LDA (VWN) gives intermetallic V3Cr (Fm-3m) a density of states within about 0.4 eV of the Fermi energy of 1.398 states/eV per atom.
optB88-vdW gives Ge3 Si1 Ta4 Ti4 (Amm2) a density of states within about 0.4 eV of the Fermi energy of 0.628 states/eV per atom.
LDA gives Ni3PtN (nickel platinum nitride) (Pm-3m) a density of states within about 0.4 eV of the Fermi energy of 1.454 states/eV per atom.
HSE06 predicts that TiNb5Fe4Pd2 (I4/mmm) has a density of states within about 0.4 eV of the Fermi energy of 0.493 states/eV per atom.
r2SCAN+SOC predicts that intermetallic PdAl5 (I4/mcm) has a density of states within about 0.4 eV of the Fermi energy of 0.248 states/eV per atom.
r2SCAN+rVV10 gives intermetallic Ti4FeZn (P4/mmm) a density of states within about 0.4 eV of the Fermi energy of 0.723 states/eV per atom.
r²SCAN predicts that Be2 Hg1 S2 Te1 (P3m1) has a density of states within about 0.4 eV of the Fermi energy of 0.251 states/eV per atom.
r2SCAN-L gives Y6BiO12 (yttrium bismuth oxide) (R-3) (uniaxial strain ∥ [0001]: -2.4%) a density of states within about 0.4 eV of the Fermi energy of 0.602 states/eV per atom.
PBEsol gives theta-MnN (I4/mmm) (uniaxial strain ∥ [110]: -3%) a density of states within about 0.4 eV of the Fermi energy of 0.586 states/eV per atom, a maximum zone-centre vibrational frequency of the computational cell of 521.9 cm⁻¹, a highest spin moment of any atom of 2.689 μB, an E_strain of 10.50 meV per atom and a σ (uniaxial, tension positive) of -14.03 GPa. When unstrained MnN (θ, tetragonally distorted rocksalt, I4/mmm) is measured, the ordered moment is 3.3 μB (for Mn, 298 K, neutron powder diffraction).
SCAN predicts that PdNiAs (palladium nickel arsenide) (P-62m) has a density of states within about 0.4 eV of the Fermi energy of 0.545 states/eV per atom.
optB88-vdW predicts that Ti6HfNb2In3 (Cmmm) has a density of states within about 0.4 eV of the Fermi energy of 1.206 states/eV per atom.
OFR2 gives intermetallic TiCo2Al3 (P4/mmm) a density of states within about 0.4 eV of the Fermi energy of 0.580 states/eV per atom.